## CsCl-type YIn
r²SCAN results
lightness (L*): 82
a* value: 0.00
yellowness (b*): -2
CIELAB chroma C*: 2

## trigonal CuNb2S4 (No. 156)
r2SCAN+rVV10 results
lightness (L*): 67
a* value: 3
yellowness (b*): -4
CIELAB chroma C*: 5

## trigonal BaYPd2Ga2 (No. 164)
r²SCAN results
lightness (L*): 81
a* value: 1
yellowness (b*): 15
CIELAB chroma C*: 15

## hexagonal Mg3Rh2IrSn3 (No. 189)
r²SCAN results
lightness (L*): 73
a* value: 0.00
yellowness (b*): 8
CIELAB chroma C*: 8